We ran r2SCAN+rVV10 on the band of the bend of OH bonded to Si (mixed with the rock of CH3 bonded to C; the higher in wavenumber of 2 such; one mode per cell) at the reacting site after the step O-HfCl3* + tBuOH → O-HfCl2(OtBu)* + HCl (earlier: HfCl4 binds at O-H and loses Cl as HCl) on SiO₂(101) (α-cristobalite, 4.9 single silanols/nm²) (in-plane cell area of 1.6 nm²) (remark: such values missed their lab check in r2SCAN+rVV10; the product may have lower forms) and found that its harmonic vibrational frequency is 1050 1/cm.